Computed values

| Compound | Space group | Case | Theory | Remark | Result |
|---|---|---|---|---|---|
| clean C54-TiSi₂(001) slab | - | surface Ti atom (bonded to 8 Si, and to Cl and Hf of the adsorbate; level with the adsorbate-free surface's top heavy atom; one of 2 alike) beside intact adsorbed HfCl4, coverage 0.64 × 10¹⁴ cm⁻² | r²SCAN on r²SCAN+rVV10 geometries | the thin slab distorts; the surface is metastable, as it has a lower form; partly dissociated, with a bond stretched by over 18% | Bader charge of Ti (ground state) 1.32 e; Bader charge of Ti (with the core hole, counting its charge) 0.92 e |
| amorphous Al₂O₃ bearing 7.2 fluorine atoms per square nanometer | - | Ti atom (bonded to 4 Cl, and to O of the surface) of intact adsorbed TiCl4, coverage 0.90 × 10¹⁴ cm⁻² | r²SCAN on r²SCAN+rVV10 geometries | one small patch, and a learned potential made the glass; the surface is metastable, as it has a lower form; partly dissociated, with a bond stretched by over 18%; a bond of the surface opens | Bader charge of Ti (ground state) 2.08 e |
| single Ti atom on freestanding monolayer 1H-TaS₂ with a V_Ta defect | - | at the relaxed adatom position | rev-vdW-DF2 | - | Bader charge of Ti 1.64 e; Hirshfeld moment of Ti 0.00 μB; net spin moment 0 μB; shortest Ti-S distance 2.45 Å; shortest Ti-Ta distance 3.38 Å |
| pristine (101) facet of anatase TiO₂ | - | surface Ti atom (bonded to 5 O, and to Cl of the adsorbate; 0.4 Å below the adsorbate-free surface's top heavy atom) beside reacted SiMe3Cl (split into C3H9Si (on O) and Cl (on Ti)), coverage 0.86 × 10¹⁴ cm⁻² | r²SCAN on r²SCAN+rVV10 geometries | other products may be lower | Bader charge of Ti (ground state) 2.27 e; Bader charge of Ti (with the core hole, counting its charge) 2.05 e |
| Ir | Fm3̄m | substitutional Ti impurity, 108-atom host supercell | r2SCAN | - | Bader charge of Ti 1.58 e; shortest Ti-Ir distance 2.71 Å; displacement of Ti off the lattice site 0.00 Å; coordination number of Ti 12; relaxation volume 0.2 Å³; isotropic value of the elastic dipole tensor 0.6 eV |
| NiSi | Pnma | Ti migration by the vacancy mechanism, on Ni's site, paired with a vacancy of Ni, axes b < a < c | r2SCAN | - | Bader charge of Ti (in the lowest state) 1.27 e; magnetic moment of Ti (in the lowest state) 0.0 μB; relaxation volume (in the lowest state) 3.8 Å³; shortest Ti-Si distance (in the lowest state) 2.42 Å; shortest Ti-Ni distance (in the lowest state) 2.54 Å |
| TiN(111), with a full layer of O in the places of the next N, and H on one O in three | - | surface Ti atom (bonded to 3 O, and to O and 2 Cl of the adsorbate; 1.1 Å above the adsorbate-free surface's top heavy atom) beside intact adsorbed MoOCl4, coverage 1.08 per nm² | r²SCAN on r²SCAN+rVV10 geometries | an idealized termination; a bond of the surface opens | Bader charge of Ti (ground state) 2.00 e; local spin moment of Ti (ground state) -0.20 μB |
| an extra Ti atom in amorphous TaN | - | relaxed from the largest voids, mean over sites | r2SCAN | a learned potential made the glass | Bader charge of Ti (at rest) 1.57 e; Bader volume of Ti (at rest) 9.5 Å³; magnetic moment of Ti (at rest) 0.0 μB; distance from Ti to its nearest atom (at rest) 2.02 Å |
| W₂N | I4₁/amd | interstitial Ti (Tiᵢ) diffusion | r2SCAN | - | Bader charge of Ti (in the lowest state) 1.38 e; magnetic moment of Ti (in the lowest state) 0.0 μB; relaxation volume (in the lowest state) 24.6 Å³; shortest Ti-N distance (in the lowest state) 2.05 Å; shortest Ti-W distance (in the lowest state) 2.31 Å |
| monoclinic HfO₂ | P2₁/c | Ti-O pair (Ti_Hf–Oᵢ), charge +2, atom: Ti with 8 O at 1.92 to 2.24 Å, part of the defect | r2SCAN | - | Bader charge of Ti (ground state) 2.29 e |
| monoclinic HfO₂(010) slab contacted on both sides by TiN(001), with a surplus of 3.7 O atoms nm⁻² | - | Ti atom (bonded to 1 H at 1.97 Å and 5 N at 2.02 to 2.17 Å; bonded to the added H; 4.1 Å into the electrode from the electrode's outer plane) at interstitial H (2.7 Å into the electrode from the electrode's outer plane) in a stack | r2SCAN | one small model of the interface | Bader charge of Ti (ground state) 1.74 e |
| amorphous Al2O3 between TiN(001) electrodes | - | Ti atom (bonded to 6 N at 2.09 to 2.12 Å; 4.2 Å into the electrode from the electrode's outer plane) in a stack | r2SCAN | one small model of the interface; the stack has a lower, rebuilt form | Bader charge of Ti (ground state) 1.85 e |
| free-standing monolayer 1H-MoS₂ with a 21.8°, S-S-bonded 5-7 tilt boundary and one adsorbed Ti atom | - | at the relaxed adatom position | r²SCAN+rVV10 | - | Bader charge of Ti 1.52 e; Hirshfeld moment of Ti 0.13 μB; net spin moment 2 μB; shortest Ti-S distance 2.39 Å; shortest Ti-Mo distance 2.66 Å |
| NH₂/NH-terminated β-Si₃N₄(0001) with 6.0 NH₂ nm⁻² and 6.0 NH nm⁻² | - | Ti atom (in C9H21O3Ti; bonded to 3 O, and to N of the surface) of the adsorbed product of the step N-H* + Ti(OiPr)4 → N-Ti(OiPr)3* + iPrOH, coverage 0.67 × 10¹⁴ cm⁻² | r²SCAN on r²SCAN+rVV10 geometries | the product may have lower forms; less sure, as electrons probably drifted into a level that the hole pulls down | Bader charge of Ti (with the core hole, counting its charge) 1.95 e; adsorbate's gain of Bader electrons with the core hole (which overstates the charge transfer) 0.48 |
| Ti adatom on a free-standing 1T-PtS₂ monolayer containing a single top-layer S vacancy | - | as-landed position, atom supplied from below | r²SCAN+rVV10 | - | Bader charge of Ti 1.44 e; Hirshfeld moment of Ti 1.38 μB; net spin moment 4 μB; shortest Ti-S distance 2.29 Å; shortest Ti-Pt distance 2.94 Å |
| one Ti atom on defect-free freestanding single-layer GaS | - | at the relaxed adatom position | r²SCAN+rVV10 | - | Bader charge of Ti 0.98 e; Hirshfeld moment of Ti 2.50 μB; net spin moment 4 μB; shortest Ti-S distance 2.52 Å |